Computed values

Ca3Mg4Y2 [P-3m1] / r²SCAN+SOC (remark: doubtful: it includes the strain energy of another functional's geometry) / formation energy per atom -0.03 eV atom⁻¹
BaCuAlSi₂ [I-4m2] / r²SCAN-L (remark: doubtful: it includes the strain energy of another functional's geometry) / formation energy per atom -0.30 eV atom⁻¹
Cu2ZnSiSe2Te2 [Fmm2], Ga substituting for Si, 1 in 4 / HSE06 hybrid DFT / theoretical widest band gap in the vicinity of the Fermi level 0.828 eV / theoretical gap between the highest occupied and lowest unoccupied levels 0.000 eV
Sc₅SiSe₄, (100) film, roughly 9 Å in thickness, a {310} face of the cubic parent, outermost selenium substituted with tellurium / HSE06 hybrid DFT / theoretical band-gap energy 0.00 eV
PtSSe [Pm], sheet, 1-layer / HSE06+D3 / theoretical band-gap energy 2.14 eV
ZrTiSe₂Te₂ [P2/m], sheet, 1-layer / r²SCAN+D3(BJ) / cleavage energy Ecl 0.38 J/m2
LiLuF4 [I41/a] / DFT-LDA (remark: doubtful: it includes the strain energy of another functional's geometry) / formation energy per atom -3.92 eV atom⁻¹
HoAu₂Si₂(100) surface [I4/mmm], 4.2 Å thick film / MACE-MPA-0 (machine-learned potential) / surface energy γ 0.92 J/m2
Ta₃MoC₂ [P3m1], neutral V_C (next to 3 Mo and 3 Ta), cell size N_atoms = 24 / AM05 / N(E) within ~0.4 eV of EF 0.515 states/eV per atom
RuCu₅(100) surface [C2/m], 7.7 Å thick film / r2SCAN meta-GGA / E_vac − EF 4.72 eV
ordered LaP₀.₅As₀.₅ [R-3m] / PET-OMat-S (machine-learned potential) / formation energy per atom -1.57 eV atom⁻¹
LaPt2SnP [Cmme] / r²SCAN+D3(BJ)-ATM (remark: doubtful: the average over energy may be far from the value at the Fermi level itself, and can even change the other way) / N(E) within ~0.4 eV of EF 0.455 states/eV per atom
HfNb2Ti3C6 [C2/m], neutral Ti-on-Nb antisite, 36-atom cell, from the pure elements / DFT-LDA (remark: doubtful: it includes the strain energy of another functional's geometry) / E_f -0.35 eV
Ta₄W₃(010) surface [Cm], 4.8 Å thick film / HSEsol (remark: doubtful: it includes the strain energy of another functional's geometry) / surface energy γ 3.69 J/m2
Cu₆BiPS₈ [F-43m] / DFT (PBEsol) / V/N 18.5 Å³ per atom
LaY₂B₆ [R-3m] / HSEsol / N(E) within ~0.4 eV of EF 0.301 states/eV per atom